O_i in low-density a-InGaZnO4 (ρ = 4.75 g/cm³), at a site where it rests at charge 0 as a peroxide ion, with O bonded to Zn at 1.96 Å, Ga at 2.13 Å, and O bonded to Zn at 2.02 Å, In at 2.16 Å by r2SCAN meta-GGA (remark: a learned potential made the glass; not checked against measurements, and a related check on crystals missed; a single hole may be bound too weakly; one site in one model) → acceptor level (0/1-) below E_c 1.12 eV, double acceptor level (1-/2-) below E_c 0.51 eV, acceptor level (0/1-) above E_v 0.46 eV, double acceptor level (1-/2-) above E_v 1.08 eV